Computed values

When O2 on a-Si3N4 with 4.3 NH2 and 4.3 NH per nm² (associative (non-dissociative) adsorption at 0.86 nm⁻²) is calculated with r²SCAN+rVV10 (remark: one small patch, and a learned potential made the glass; the surface is metastable, as it has a lower form; at best metastable, as a reacted form is lower in r2SCAN+rVV10), the shortest non-bonded adsorbate O to surface H distance is 2.37 Å and the largest O-O bond length change, adsorbed minus free molecule is 0.001 Å.
When O2 on 4H-SiC(0001) terminated by one H atom per surface Si atom (associative (non-dissociative) adsorption at 1.02 nm⁻²) is calculated with r²SCAN+rVV10 (remark: at best metastable, as a reacted form is lower in r2SCAN+rVV10), the shortest non-bonded adsorbate O to surface H distance is 2.96 Å and the largest O-O bond length change, adsorbed minus free molecule is 0.001 Å.